* Cd3Al3Sb2AsSe3 [Cm]: r²SCAN theoretical density 4.856 g/cm3, mean nearest-neighbour (NN) spacing 2.530 angstrom, lattice parameter a 7.398 angstrom, unit cell dimension b 12.82 angstrom, lattice constant c 7.439 angstrom, lattice parameter β (conventional cell) 109.3 degrees
* Hg3ZnSe3Te [Pm]: HSE theoretical minimum direct band gap 0.303 eV
* Mo2RhIr [Pmmm]: GGA-PBEsol average volume per atom 14 Å³ per atom
* Y2NS [P63/mmc]: GGA-PBEsol bulk modulus B0 129 GPa
* CaCuO2 [P4/mmm]: optB86b-vdW density of states within about 0.2 eV of the Fermi energy 0.180 states/eV per atom, ⟨vF⟩ 6.596 10⁵ m/s
* BaNi2Ga2 [I4/mmm]: HSE (remark: doubtful: it includes the strain energy of another functional's geometry) ΔHf -0.2 eV atom⁻¹
* TlGa3O4Cl4 [Fmm2]: r2SCAN+D3(BJ) theoretical density 4.980 g/cm3, mean nearest-neighbour (NN) spacing 2.108 angstrom, lattice parameter a 6.787 angstrom, unit cell dimension b 7.572 angstrom, lattice constant c 16.07 angstrom, average distance between Tl and its 6 nearest neighbours 2.354 angstrom
* Ba2TcH7 [Cm], +4.5% shear strain between [001] and [010]: HSE (remark: doubtful: the cell may not be fully relaxed; without LO-TO splitting) maximum zone-center phonon frequency (no LO-TO splitting) 1954 cm-1